First-principles data

WVO4 (I4_1md); r2SCAN; cell length a: 6.675 angstrom; unit-cell parameter c: 5.598 angstrom; calculated density: 7.955 g/cm3; ⟨dNN⟩: 1.925 angstrom; closest atom–atom distance: 1.880 angstrom
Cd5ZnSeTe5 (Cm); r2SCAN; cell length a: 16.80 angstrom; lattice constant b: 4.524 angstrom; unit-cell parameter c: 10.83 angstrom
MgRh2In (Fm-3m), point defect Ag_{Rh}, 1 in every 16 substituted; r2SCAN; cell length a: 6.315 angstrom; average bond length at the dopant site (8 nearest neighbors): 2.797 angstrom; relative change in volume per atom: 0.889 %
ScPdAg (I4mm), Pt substituting for Pd, 1 in 9; r2SCAN; cell length a: 3.448 angstrom; unit-cell parameter c: 8.916 angstrom; average bond length at the dopant site (14 nearest neighbors): 3.041 angstrom; relative change in volume per atom: 0.057 %
HgZnSn2Sb4 (I-4), point defect Tl_{Hg}, 12.5% Tl-doped; r2SCAN; cell length a: 6.445 angstrom; unit-cell parameter c: 12.88 angstrom; average bond length at the dopant site (4 nearest neighbors): 2.896 angstrom; relative change in volume per atom: 0.694 %
Mg5TiIr6 (Immm); r2SCAN; cell length a: 4.355 angstrom; lattice constant b: 6.202 angstrom; unit-cell parameter c: 13.05 angstrom; calculated density: 12.46 g/cm3; ⟨dNN⟩: 2.645 angstrom; closest atom–atom distance: 2.621 angstrom
MgTi3C (Pm-3m), point defect Cu_{Mg}, 1 in every 7 substituted; r2SCAN; cell length a: 4.229 angstrom; average bond length at the dopant site (12 nearest neighbors): 2.919 angstrom; relative change in volume per atom: -1.277 %
RhPt2Zn, (100) film, about 8 Å thick ({110} on the underlying tetragonal axes); PBEsol; cell length a: 3.849 angstrom; lattice constant b: 7.671 angstrom; ⟨dNN⟩: 2.660 angstrom; out-of-plane distance between the outermost atoms: 5.804 angstrom